Calculated properties

Task: estimate the r²SCAN+rVV10 result for the reaction InMe2* → InMe* + Me* (further dissociation; following InMe3 → InMe2* + Me*; the grafted In is bonded to two O of the surface) on bare monoclinic-phase HfO2(-111) (slab area 1.31 nm² per cell) (remark: charges from the smooth valence density).
Answer: Bader charge on the reacting Hf atom in the transition state 2.61 e, Bader charge on the reacting O atom in the transition state -1.36 e, Bader charge on the reacting In atom in the transition state 1.49 e and Bader charge on the reacting C atom in the transition state -0.34 e